compound  symmetry  case  expt.  theory  remark  result
K2Cs4SbP  P-6m2, #187  -  -  hybrid DFT (HSE06)  doubtful  hole effective mass mh* harmonically averaged over directions 1.383 m0
Rb2KCu3P2  R-3m  -  -  vdW-DF3-opt2  -  hole effective mass mh* harmonically averaged over directions 1.082 m0
Pb3MgSe2Te2  R3m, #160  -3% biaxial (10-10) strain at constant perpendicular cell length  -  DFT (PBEsol)  doubtful: the gap is so narrow that the bands may be inverted  hole effective mass mh* harmonically averaged over directions 0.115 m0
SnCdZn2O4  Imm2, #44  -  -  LMBJ  -  hole effective mass mh* harmonically averaged over directions 0.506 m0
Y2Sr2O2S3  C2/m, #12  fixed Sr2Bi2O2S3 cell  -  EV93  doubtful  hole effective mass mh* harmonically averaged over directions 0.780 m0
H5NCl2  Imm2, #44  -  -  HLE17  doubtful  hole effective mass mh* harmonically averaged over directions 5.294 m0
MnBr2  C2/m, #12  -  MnBr2 (CdI2 type, P-3m1): ordered moment 5 μB (for Mn)  r2SCAN+D3(BJ)  -  hole effective mass mh* harmonically averaged over directions 1.028 m0; maximum site-projected spin moment 4.596 μB
Y2CsBr7  Cmmm, #65  -  -  DFT (PBEsol)  doubtful  hole effective mass mh* harmonically averaged over directions 0.775 m0
urea (CH4N2O)  P-42_1m, #113  -  -  DFT (LDA)  -  hole effective mass mh* harmonically averaged over directions 4.006 m0
MgGe2I6  C2/m, #12  -  -  r2SCAN+rVV10  doubtful  hole effective mass mh* harmonically averaged over directions 0.901 m0
Cu2MgF12  P-4m2, #115  -  -  r2SCAN+D3(BJ)  -  hole effective mass mh* harmonically averaged over directions 1.948 m0
CdMg2S2Te  Cmc2_1, #36  -  -  DFT (r2SCAN)  doubtful  hole effective mass mh* harmonically averaged over directions 2.041 m0
Ti2SiGeO8  I-4m2, #119  -  -  PBEsol+U  -  hole effective mass mh* harmonically averaged over directions 1.880 m0
Hg3SnS4  P-43m, #215  -1% biaxial strain parallel to (001)  -  hybrid DFT (HSE06)  doubtful  hole effective mass mh* harmonically averaged over directions 0.934 m0
C7H5IO2  P21  at 4.5 GPa  -  vdW-DF  -  hole effective mass mh* harmonically averaged over directions 1.192 m0
SnPbSrO4  Cmcm, #63  -  -  HLE16  -  hole effective mass mh* harmonically averaged over directions 1.479 m0
Al3InBP5  Cm, #8  -  -  DFT (PBEsol)  -  hole effective mass mh* harmonically averaged over directions 0.313 m0
GdSrF5  P4/mmm, #123  -  -  DFT (r2SCAN)  doubtful  hole effective mass mh* harmonically averaged over directions 2.437 m0
orthorhombic inverse perovskite Sr3SiO  -  -1.2% biaxial strain parallel to (001)  -  DFT (PBEsol)  doubtful: the gap is so narrow that the bands may be inverted  hole effective mass mh* harmonically averaged over directions 0.113 m0
Bi2CaSr2  Cmc2_1, #36  -  -  DFT (PBEsol)  doubtful: the gap is so narrow that the bands may be inverted  hole effective mass mh* harmonically averaged over directions 0.138 m0
Ag3ClI2  Imm2, #44  -  -  SCAN+rVV10  -  hole effective mass mh* harmonically averaged over directions 0.697 m0
GaSnInF6  P3, #143  -  -  r2SCAN+rVV10  -  hole effective mass mh* harmonically averaged over directions 3.294 m0
SnGe3Se2Te2  R3m, #160  -  -  DFT (LDA)  -  hole effective mass mh* harmonically averaged over directions 0.223 m0
Al2Zn3S5Se  R3, #146  -  -  DFT (LDA)  -  hole effective mass mh* harmonically averaged over directions 1.226 m0
Ba3MgTa2O9  P-3m1  at 6 GPa  -  MS2  doubtful  hole effective mass mh* harmonically averaged over directions 1.252 m0
ZrPbO3  R-3c, #167  shear strain of +4.5% between the [1-100] and [0001] directions  -  DFT (PBEsol)  -  hole effective mass mh* harmonically averaged over directions 0.759 m0; 50th-percentile optical transition energy 5.934 eV; energy relative to the unstrained structure 3.565 meV atom⁻¹; shear stress component 2.425 GPa
Mg4WTe3O16  C2  -  -  DFT (PBEsol)  doubtful  hole effective mass mh* harmonically averaged over directions 8.926 m0
TiMgN2  R-3m, #166  -  -  LDA (VWN)  doubtful: the gap is so narrow that the bands may be inverted  hole effective mass mh* harmonically averaged over directions 0.377 m0
C6H6IP  P2_1/m, #11  at 2 GPa  -  r2SCAN+D3(BJ)-ATM  -  hole effective mass mh* harmonically averaged over directions 1.670 m0
Ga2MgSSe3  P1, #1  -  -  mBJ  doubtful  hole effective mass mh* harmonically averaged over directions 0.680 m0
AlIn2B2N5  R3m, #160  -  -  DFT (r2SCAN)  doubtful  hole effective mass mh* harmonically averaged over directions 0.563 m0
PbTlI3  Cmcm, #63  -  -  LAK  doubtful  hole effective mass mh* harmonically averaged over directions 0.763 m0